DFT results

crystal & theory & remark & excess migration barrier over bulk for the easiest direction [eV] & migration barrier in the easiest direction minus the bulk's, plus the segregation energy [eV] \\
\hline
diffusion of the pair of substitutional Ru and a vacancy on Al sites along the Σ5 (310)[001] symmetric tilt grain boundary in CsCl-type RhAl & RPBE & not checked against measurements; a path might leave an antisite behind; not relaxed in its magnetic state; a lower path may exist & -2.28 & -3.57 \\